{"formula": "Ga4AsTe3", "sg": "Cmmm", "xc": "PBEsol", "mean atomic volume [Å³/atom]": 22.8}
{"formula": "Ge2MnTe4", "sg": "R-3m, No. 166", "case": "biaxially strained by +1.5% in the (0001) plane, cell otherwise fixed", "xc": "rev-vdW-DF2", "density of states within about 0.2 eV of the Fermi energy [states/eV per atom]": 0.518, "spin polarisation in the vicinity of the Fermi level [%]": 26.10, "largest atomic spin magnetic moment [μ_B]": 3.342, "⟨σ_∥⟩ (tension positive) [GPa]": 1.251}
{"formula": "MgIn2Se2S2", "sg": "C2, No. 5", "xc": "PBEsol", "calculated energy gap [eV]": 1.26}
{"formula": "Mn-Al compound MnAl2", "sg": "P4/mmm, No. 123", "xc": "LDA", "net spin moment [μ_B/atom]": 0.00}
{"formula": "magnesium lanthanum tin oxide (MgLa2SnO6)", "sg": "R-3, No. 148", "xc": "LDA", "remark": "doubtful", "hole effective mass (harmonic mean over directions) [mₑ]": 1.658}
{"formula": "copper cobalt selenide (CuCoSe2)", "sg": "P-4m2, No. 115", "case": "in the MnCoSe2 lattice", "xc": "rVV10", "B_0 [GPa]": 25}
{"formula": "C7H3IN4", "sg": "P21, No. 4", "case": "at a pressure of 3 GPa", "xc": "BEEF-vdW", "remark": "doubtful", "hole effective mass (harmonic mean over directions) [mₑ]": 1.120}
{"formula": "Y-Hg-In compound Y2Hg2In", "sg": "P4/mbm, No. 127", "case": "biaxially strained by -4.5% in the (100) plane, cell otherwise fixed", "xc": "PET-MAD-S 1.6 (machine-learned potential)", "strain energy E_s [meV per atom]": 50.07, "⟨σ_∥⟩ (tension positive) [GPa]": -7.616}
{"formula": "Co-Ag-Cu compound Co3Ag4Cu5", "sg": "P3m1, No. 156", "xc": "PBEsol", "density of states within about 0.4 eV of the Fermi energy [states/eV per atom]": 0.593, "spin polarisation in the vicinity of the Fermi level [%]": -47.08, "largest atomic spin magnetic moment [μ_B]": 1.739}
{"formula": "Mn3FeCo12", "sg": "Im-3m", "case": "on the lattice of Mn3FeIr12", "xc": "PBEsol", "avg. NN distance r_NN [Å]": 2.639, "⟨d⟩ from the Co site to its 12 NNs [Å]": 2.668}
{"formula": "Mg-Rh-Pd-Ag compound Mg4RhPd2Ag", "sg": "R-3m, No. 166", "case": "+3% isotropic strain within the (11-20) plane", "xc": "vdW-DF2", "density of states within about 0.2 eV of the Fermi energy [states/eV per atom]": 0.410}
{"formula": "titanium ruthenium nickel silicide (Ti2RuNi2Si5)", "sg": "P4mm, No. 99", "xc": "SevenNet-l3i5 (machine-learned potential)", "mean atomic volume [Å³/atom]": 13.1}